{"compound": "Co6FeMn", "space_group": "Fm-3m", "method": "MEAM (force field)", "incompressibility [GPa]": 202}
{"compound": "BIn2N3", "space_group": "P3m1", "method": "DFT-LDA", "electron band mass [mₑ]": 0.09}
{"compound": "HfTa2C3", "space_group": "I4/mmm", "system": "+0.8% uniaxial strain along [100]", "method": "DFT (PBEsol)", "lattice constant c [Å]": 13.45, "theoretical density [g cm⁻³]": 14.03, "average nearest-neighbor distance ⟨dNN⟩ [Å]": 2.227, "shortest Hf–neighbor distance in the first coordination shell [Å]": 2.252, "distance from hafnium to the furthest atom in its first coordination sphere [Å]": 2.269, "mean lateral strain ε_lat [%]": -0.199}
{"compound": "Ni2CN", "space_group": "P4/mmm", "system": "on the lattice of V2CN", "method": "DFT (PBE)", "wavenumber of the lowest-lying optical phonon at the Brillouin zone centre (negative if imaginary) [1/cm]": -364.9}